Crystal & Symmetry & Case & Functional & Remark & Surface energy [J/m2] \\
\hline
ScNiGa2 intermetallic & Cmcm, orthorhombic & (001) facet, 6.4 Å thick film & DFT (PBEsol) & - & 1.9 \\
Bi2Se3 & P21/m & (100) surface, 7.2 Å film & optB86b-vdW & doubtful: it includes the strain energy of another functional's geometry & 0.2 \\
AgCuAl intermetallic & I4mm, tetragonal & (100) facet, 4.7 Å thick film & DFT (LDA) & doubtful: it includes the strain energy of another functional's geometry & 1.6 \\
MoCr & Pm-3m & (110) surface, 12.7 Å film & HSE12s & doubtful: it includes the strain energy of another functional's geometry & 3.6 \\
Ti6N2O & P-31m, trigonal & (10-10) facet, 4.5 Å thick film & r²SCAN+D3(BJ)-ATM & - & 3.0 \\
Y2Pt2Sn intermetallic & P4/mbm, tetragonal & (100) facet, 7.6 Å thick film & hybrid DFT (HSE06) & doubtful: it includes the strain energy of another functional's geometry & 1.4 \\
SbAlTe3 & P2_1/m, monoclinic & (010) facet, 8.1 Å thick film & DFT (r2SCAN) & - & 0.1 \\
barium zinc germanide (Ba3Zn4Ge2) & C2/m, monoclinic & (010) facet, 8.8 Å thick film & DFT (PBEsol) & - & 0.8 \\
caesium hexafluoroplatinate(IV) (Cs2PtF6) & P-3m1, trigonal & (11-20) facet, 6.2 Å thick film & hybrid DFT (HSE06) & - & 0.3 \\
RhNi3 intermetallic & Pm-3m, cubic & (111) facet, 8.2 Å thick film & DFT (PBEsol) & - & 2.2 \\
Ca4ZnAl intermetallic & P4/mmm, tetragonal & (110) facet, 5.2 Å thick film & DFT (PBEsol) & - & 0.6 \\
cadmium(II) selenide (CdSe) & P4_2/mnm, tetragonal & (001) facet, 8.6 Å thick film & HSEsol & doubtful: it includes the strain energy of another functional's geometry & 0.4 \\
Y5RuCu4 intermetallic & P4/mmm, tetragonal & (110) facet, 4.8 Å thick film & DFT (PBEsol) & - & 1.2 \\
Y4HfN5 & I4/m & (110) surface, 10.7 Å film & DFT (r2SCAN) & - & 1.9 \\
Fe2Pd3Au intermetallic & P4/mmm, tetragonal & (110) facet, 5.8 Å thick film & DFT (r2SCAN) & - & 1.7 \\
lead(IV) oxide (PbO2) & Pnma, orthorhombic & (001) facet, 8.5 Å thick film & DFT (r2SCAN) & doubtful: the cells may differ in a second way, such as a distortion that only some of them made, so their differences needn't come from the stated change & 1.0 \\
strontium dioxide (SrO2) & Cmcm, orthorhombic & (100) facet, 7.7 Å thick film & HSE12 & doubtful: it includes the strain energy of another functional's geometry & 0.4 \\
calcium scandium selenide (CaScSe2) & P4/nmm, tetragonal & (100) facet, 4.0 Å thick film & r²SCAN+rVV10 & - & 0.9 \\
Ba5AgZn4 & P4/mmm & (110) surface, 11.3 Å film & DFT (r2SCAN) & - & 0.5 \\
yttrium antimonide (Y2Sb) & P4/nmm, tetragonal & (100) facet, 11.0 Å thick film & hybrid DFT (HSE06) & doubtful: it includes the strain energy of another functional's geometry & 1.0 \\
CaMnFeGe2 & I-4m2 & (100) surface, 3.9 Å film & r²SCAN+SOC & doubtful: it includes the strain energy of another functional's geometry & 1.3 \\
strontium silver germanide (Sr2Ag2Ge) & C2/c, monoclinic & (010) facet, 8.9 Å thick film & DFT (r2SCAN) & - & 0.7 \\
TaW2Mo intermetallic & Imm2, orthorhombic & (010) facet, 4.5 Å thick film & EAM (force field) & - & 2.3 \\
Na2SrO2 & P-3m1 & (11-20) surface, 11.2 Å film & MACE-MPA-0+D3(BJ) (machine-learned potential) & - & 1.1 \\